Calculated properties

Within r²SCAN, BaCa2OSb2Sr (space group #107) ((001)-plane biaxial strain: -3.6%) is found to have an elastic strain energy of 27.36 meV/atom and an avg. in-plane stress (+ = tension) of -4.348 GPa.
Ge2SiC (space group Pmm2) (+1.5% biaxial strain in the (001) plane) was studied in optPBE-vdW (remark: doubtful: the k-mesh, or the interpolation on it, may be too coarse), where its elastic strain energy equals 3.996 meV/atom and its avg. in-plane stress (+ = tension) equals 2.626 GPa.